Calculated properties

Within transition-state theory on HSE06-D3(BJ)//r2SCAN+rVV10, H2O adsorbed on a full inhibitor layer of benzotriazole (bound by benzotriazole + NH2* → C6H4N3* + NH3; 3.4 per nm²) on amorphous Si$_3$N$_4$ with surface densities of 4.3 NH$_2$ and 4.3 NH per nm² (1.16 nm² cell, gas at 10 Pa) (remark: r2SCAN+rVV10 missed its lab check on layers' densities and losses; one patch of a glass that a learned potential made; the slab has a lower form) is found to have a log10(θ) at adsorption-desorption equilibrium for the intact molecule, 250 °C, reactions ignored of -6.7.
isolated Al atom on a suspended pristine 1T-PtS$_2$ monolayer (at its deepest site) was studied in r2SCAN+rVV10, where its normal distance to the central plane of the 2D layer equals 0.80 Å, its Q$_B$(Al) equals 2.33 e, its site-projected moment of Al (Hirshfeld scheme) equals 0.01 μ_B, its total spin magnetic moment equals 1 μ_B, its minimum Al–S separation equals 2.26 Å and its minimum Al–Pt separation equals 2.36 Å.
Within PBE0-D3(BJ)//ωB97X-D3(BJ), the gas-phase dissociative ionization e⁻ + TeHMe → TeMe + H⁺ + 2 e⁻ (remark: not checked against measurements) is found to have a thermochemical threshold at 0 K of 16.26 eV.
Within r2SCAN on r2SCAN+rVV10 geometries, a surface O atom (bonded to Si, and to Sn of the adsorbate; accepting an H bond from O; 0.1 Å above the adsorbate-free surface's top heavy atom) beside reacted Sn(NMe2)4 (turned into C8H26N4Sn (with H2 from the slab, on O)) on α-quartz SiO$_2$(0001) with a geminal silanol density of 9.7 nm⁻² (coverage 0.70 per nm²) (remark: other products may be lower) is found to have a ground-state Bader charge of O of -1.48 e and a Bader charge of O with the core hole (hole charge included) of -0.86 e.
Within r2SCAN, molybdenum (Mo) (space group Im$\bar{3}$m) (in shear on (123) along [-1-11], other stresses relaxed) is found to have a normal strain ε$_n$ across the shear plane at γ = 19.2% of 1.1 % and a normal strain ε$_n$ across the shear plane at γ = 21% of 1.4 %.
Within ωB97M-V//ωB97X-D3(BJ), the gas-phase dissociation NiI⁻ → Ni⁻ + I (remark: not checked against measurements; includes a large, rough spin-orbit shift; the double hybrid and the other functionals disagree; a ground state's spin is unsure) is found to have a ΔE$_{diss}$(0 K) of 3.25 eV.
Within LAK + Landauer transport, the Σ15 (5-12)[11-2] symmetric tilt grain boundary in fcc Ag (remark: the same calculation in r2SCAN missed its lab check) is found to have a RA product of 0.121 fΩ m², a mean reflection coefficient for electrons of 9.59 % and a Landauer conductance per unit area of 0.7944 ×10¹⁵ S/m².
Within HISS, interstitial O in amorphous In-Ga-Zn oxide (In:Ga:Zn = 1:1:2) (Fermi level at the conduction band minimum, against ½O2) (remark: a learned potential made the glass; not checked against measurements, and a related check on crystals missed) is found to have a standard deviation of the site-dependent formation energy for the charge state q = 0 of 0.22 eV and a standard deviation of the site-dependent formation energy for the charge state q = -2 of 0.49 eV.